GGA-PBE run on trigonal HfC in P3m1, trigonal (remark: without LO-TO splitting) finished: highest zone-center phonon = 913 cm⁻¹
GGA-PBEsol run on rhombohedral Sn2Co3 in R-3m, rhombohedral, +4.5% biaxial strain in (0001), no Poisson relaxation finished: density of states within about 0.2 eV of the Fermi level = 1.296 states/eV per atom, spin polarisation near the Fermi level = -44.11 %, largest spin moment on one atom = 0.638 μB, energy relative to the unstrained cell = 58.27 meV/atom, mean in-plane stress, positive in tension = 12.25 GPa